Simulation summary

- LiMgSc8Ag2Zn4 (No. 10): r²SCAN formation energy -0.27 eV per atom
- MgScAlO4 (No. 74), neutral Sc-on-Al antisite (Sc_Al), 28-atom cell, chemical potentials of the pure elements: LDA (remark: doubtful: it includes the strain energy of another functional's geometry) formation energy -1.37 eV
- Pt2Au(110) surface (No. 139), film 5.9 angstroms in thickness: HSEsol density of states within about 0.2 eV of the Fermi level 0.567 states/eV per atom
- NbW2Mo (No. 216), Ta on the W site (Ta_W) (next to 4 Mo and 4 W), substituted fraction x = 1/16: HSE06 (remark: doubtful) density of states within about 0.4 eV of the Fermi level 0.414 states/eV per atom
- Rh2O3(II)-type Al2O3, Cd on the Al site (Cd_Al), substituted fraction x = 1/16: GGA-PBEsol net spin moment of the cell 1 μB, largest spin moment on one atom 0.175 μB
- PdNiTe (Pnma), (010) surface, 3.7 Å film: TM electron affinity 4.46 eV
- CuHg2GaTeS3 (Cm): r2SCANh theoretical band gap 0.67 eV
- ZnInGa, (001) film, about 12 Å thick (on the ordered crystal's own axes): HSE03 (remark: doubtful) density of states within about 0.2 eV of the Fermi level 0.333 states/eV per atom
- MoO2 (No. 225): HSE06 largest spin moment on one atom 1.459 μB
- Ca5InSi2 (No. 69), neutral vacancy on the In sublattice (V_In), 32-atom cell, chemical potentials of the pure elements: GGA-PBEsol formation energy 1.36 eV
- Rb2PdHg2Cl8 (C2/m), neutral Hg-on-Rb antisite, 26-atom cell: r2SCAN+D3(BJ) net spin moment of the cell 1 μB, largest spin moment on one atom 0.467 μB
- AlAsO4 (No. 65): vdW-DF3-opt1 mean electron effective mass 0.27 electron masses
- TaNb4Si3 (No. 15), neutral Nb-on-Ta antisite (Nb_Ta), 32 atoms per supercell: r²SCAN mean outward shift of the defect site's first shell of neighbours 0.001 Å, largest shift of a host atom 0.012 Å
- Ca2Pt3Cu (R-3m): GGA-PBEsol elastic constant C33 214.2 GPa, elastic constant C44 43.75 GPa, Poisson's ratio (Hill average) 0.309, longitudinal speed of sound in a polycrystal 4.288 km/s, transverse speed of sound in a polycrystal 2.254 km/s, elastic Debye temperature 288.1 K
- Ge7Si5 (No. 6), neutral vacancy on the Ge sublattice (V_Ge) (site 6 of 7), 24-atom cell, Si-rich growth conditions: r2SCAN+SOC (remark: doubtful: it includes the strain energy of another functional's geometry) formation energy 3.66 eV
- Sr3LaTaAl3O12 (No. 38), neutral vacancy on the Sr sublattice (V_Sr) (site 1 of 2), 40-atom cell, chemical potentials of the pure elements: MACE-MPA-0 (machine-learned potential) formation energy 8.66 eV